Computed values

Within HSE06 on r2SCAN geometries, an O atom (bonded to 4 In; 3.26 Å from the defect) at interstitial H (charge +1; as a hydroxyl; nearest metals In at 2.7 Å, In at 2.8 Å, Zn at 2.9 Å, Zn at 2.9 Å and Ga at 3.1 Å) in amorphous oxide with a metal composition of In:Ga:Zn = 1:1:2 (remark: such values missed their lab check; a learned potential made the glass) is found to have a quadrupole coupling C_Q of ¹⁷O of -3.76 MHz.
An O atom (bonded to 3 In and 2 Zn; 3.69 Å from the defect) at interstitial H (charge -1; as a hydroxyl; nearest metals Ga at 2.3 Å, Zn at 2.6 Å, In at 2.7 Å, Ga at 2.7 Å and Ga at 3.0 Å) in amorphous oxide with a metal composition of In:Ga:Zn = 3:2:1 was studied in LAK on r2SCAN geometries (remark: such values missed their lab check; a learned potential made the glass; it may ionize in a larger cell; metals trap two of the electrons, and in HSE06 such forms are almost never as stable as charge +1; the sign means little, as η is near 1), where its quadrupole coupling C_Q of ¹⁷O equals 1.19 MHz.
Within LAK on r2SCAN geometries, an O atom (bonded to 3 In and 1 Zn; 3.28 Å from the defect) at an O vacancy holding two H (charge 0; as two H on metals; the missing O was bonded to 4 Zn; nearest metals Zn at 1.7 Å, Zn at 2.0 Å, Zn at 2.5 Å, Zn at 3.1 Å and Zn at 3.4 Å) in amorphous In-Zn mixed oxide with a molar In-to-Zn ratio of 1:3 (remark: such values missed their lab check; a learned potential made the glass; includes a lasting rearrangement of the glass) is found to have a quadrupole coupling C_Q of ¹⁷O of 2.65 MHz.
Within r2SCAN with semicore states, an O atom (bonded to 1 In, 2 Ga and 1 Zn at 1.84 to 2.23 Å) in amorphous oxide with a metal composition of In:Ga:Zn = 1:4:1 (pristine structure from quench run 4) (remark: such values missed their lab check; a learned potential made the glass) is found to have a quadrupole coupling C_Q of ¹⁷O of 2.46 MHz.